Calculated properties

formula; symmetry; case; theory; remark; substitutional energy [eV]
Ta3B4; Immm; Mo substituting for Ta (12-fold site), 1 in 15; HSE; -; 1.47
RhZn7; Fm-3m; point defect Pt_Rh, 1 in 4; GGA-PBEsol; -; -0.06
TaNb2N3; P-3m1; point defect O_N (site 4 of 4), 1 in 24; SevenNet-0 (machine-learned potential); -; -1.99
PtCu3; Pm-3m; Mo substituting for Cu, 1 in 24; SevenNet-0 (machine-learned potential); -; 0.16
VSiTe; P4/nmm; point defect I_Te, 1 in 8; rVV10; -; -0.06
TiTa2NbC4; P4mm; Mo substituting for Ta (site 1 of 2), 1 in 8; r2SCAN+SOC; doubtful: it includes the strain energy of another functional's geometry; 1.54
PdAu3; P6_3/mmc; point defect Li_Pd, 1 in 6; HSE; doubtful; -1.07
Pt2AgSn4; R-3m; Sb substituting for Sn (4-fold site), 1 in 16; rev-vdW-DF2; doubtful: it includes the strain energy of another functional's geometry; 0.31
2H-copper(I) aluminate; P6_3/mmc; point defect Cd_Cu, 1 in 8; r²SCAN; doubtful; 1.45
Ag6GaSn; P4/mmm; point defect Pd_Ag (next to 8 Ag and 4 Ga), 1 in 24; MACE-MPA-0 (machine-learned potential); -; -0.64
NaBaAgSnSe4; I-4; point defect Sr_Na, 1 in 4; GGA-PBEsol; -; -0.83
Y5Ge2O12; C2/m; point defect F_O (site 3 of 4), 1 in 24; HSE; -; -4.36
A15 triniobium germanide; Pm-3n; point defect Ti_Ge, 1 in 8; MS-PBEl; doubtful: it includes the strain energy of another functional's geometry; 0.81
InGa5Al2N8; P-4m2; point defect P_N (next to 1 Al and 3 Ga), 1 in 16; r²SCAN; -; 2.10
Ba5SrMg4; P4/mmm; point defect Li_Mg (site 1 of 2), 1 in 16; HSE; -; 0.17
In3Ga5P7As; Pmm2; Zn substituting for Ga (site 4 of 5), 1 in 10; r2SCAN+rVV10; -; 0.83